Computed values

We ran MACE-MPA-0 (machine-learned potential) on tetragonal Zr₂CrAg [P4/mmm, #123] (remark: doubtful: it relaxed to a cell whose proportions differ from the given one's by over 8%) and found that its Voigt–Reuss–Hill shear modulus is 33.48 GPa, its VRH Young's modulus is 89.47 GPa, its elastic stiffness coefficient c11 is 156.2 GPa, its elastic stiffness coefficient c12 is 46.41 GPa, its elastic stiffness coefficient c13 is 72.25 GPa and its elastic stiffness coefficient c33 is 125.0 GPa. We ran LDA on cubic Ga₄As₃P [P4̄3m, #215] and found that its Voigt–Reuss–Hill shear modulus is 46.64 GPa, its VRH Young's modulus is 117.2 GPa, its elastic stiffness coefficient c11 is 123.6 GPa, its elastic stiffness coefficient c12 is 58.53 GPa and its elastic stiffness coefficient c44 is 59.36 GPa. When trigonal Sr₂MgS₃ [P3̄m1, #164] is calculated with PET-OMAD-S (machine-learned potential), the Voigt–Reuss–Hill shear modulus is 32.02 GPa, the VRH Young's modulus is 81.19 GPa, the elastic stiffness coefficient c11 is 93.36 GPa, the elastic stiffness coefficient c12 is 39.47 GPa, the elastic stiffness coefficient c13 is 39.61 GPa and the elastic stiffness coefficient c33 is 101.2 GPa. When monoclinic Cs₂BaCd₂Se₄ [C2/m, #12] is calculated with SevenNet-0 (machine-learned potential), the Voigt–Reuss–Hill shear modulus is 6.84 GPa, the VRH Young's modulus is 17.62 GPa, the Poisson's ratio (Voigt–Reuss–Hill average) is 0.289, the longitudinal wave velocity of the polycrystalline aggregate is 2.213 km s⁻¹, the v_t (polycrystal) is 1.206 km s⁻¹ and the elastic Debye temperature θ_D is 120.1 K. We ran PET-OMat-S (machine-learned potential) on hexagonal Sc₂Co₃Al [P6₃/mmc, #194] and found that its Voigt–Reuss–Hill shear modulus is 45.28 GPa, its VRH Young's modulus is 121.4 GPa, its elastic stiffness coefficient c11 is 212.5 GPa, its elastic stiffness coefficient c12 is 91.16 GPa, its elastic stiffness coefficient c13 is 84.55 GPa and its elastic stiffness coefficient c33 is 198.0 GPa. When tetragonal Mg₃Hg₂S₃Te₂ [I4̄m2, #119] is calculated with PET-MAD-S 1.6 (machine-learned potential), the Voigt–Reuss–Hill shear modulus is 17.47 GPa, the VRH Young's modulus is 46.78 GPa, the elastic stiffness coefficient c11 is 78.35 GPa, the elastic stiffness coefficient c12 is 27.35 GPa, the elastic stiffness coefficient c13 is 41.90 GPa and the elastic stiffness coefficient c33 is 57.77 GPa. When NdSBr [P4/nmm] is calculated with PBEsol, the Voigt–Reuss–Hill shear modulus is 28.13 GPa, the VRH Young's modulus is 73.45 GPa, the elastic stiffness coefficient c11 is 87.66 GPa, the elastic stiffness coefficient c12 is 48.09 GPa, the elastic stiffness coefficient c13 is 40.87 GPa and the elastic stiffness coefficient c33 is 139.5 GPa. When orthorhombic Au₂Ag₆Bi [Immm, #71] is calculated with PET-OMAD-S (machine-learned potential), the Voigt–Reuss–Hill shear modulus is 24.00 GPa, the VRH Young's modulus is 66.88 GPa, the Poisson's ratio (Voigt–Reuss–Hill average) is 0.393, the longitudinal wave velocity of the polycrystalline aggregate is 3.270 km s⁻¹, the v_t (polycrystal) is 1.371 km s⁻¹ and the elastic Debye temperature θ_D is 175.9 K. When monoclinic YAu₃As₂ [C2/m, #12] is calculated with PET-OMAD-S (machine-learned potential), the Voigt–Reuss–Hill shear modulus is 20.89 GPa, the VRH Young's modulus is 58.24 GPa, the Poisson's ratio (Voigt–Reuss–Hill average) is 0.394, the longitudinal wave velocity of the polycrystalline aggregate is 3.205 km s⁻¹, the v_t (polycrystal) is 1.341 km s⁻¹ and the elastic Debye temperature θ_D is 167.0 K. We ran r²SCAN on CuAu-type InGaAs₂ and found that its Voigt–Reuss–Hill shear modulus is 36.57 GPa, its VRH Young's modulus is 92.29 GPa, its elastic stiffness coefficient c11 is 119.8 GPa, its elastic stiffness coefficient c12 is 24.94 GPa and its elastic stiffness coefficient c13 is 47.93 GPa. When tetragonal Cs₂MoCl₄IBr [I4mm, #107] is calculated with MACE-MPA-0 (machine-learned potential), the Voigt–Reuss–Hill shear modulus is 3.24 GPa, the VRH Young's modulus is 8.21 GPa, the elastic stiffness coefficient c11 is 10.96 GPa, the elastic stiffness coefficient c12 is 5.85 GPa, the elastic stiffness coefficient c13 is 2.23 GPa and the elastic stiffness coefficient c33 is 10.56 GPa. We ran EAM (force field) on tetragonal Ti₅Ta₄Pt [P4/mmm, #123] and found that its Voigt–Reuss–Hill shear modulus is 48.26 GPa, its VRH Young's modulus is 131.2 GPa, its elastic stiffness coefficient c11 is 182.2 GPa, its elastic stiffness coefficient c12 is 142.3 GPa, its elastic stiffness coefficient c13 is 142.6 GPa and its elastic stiffness coefficient c33 is 183.4 GPa.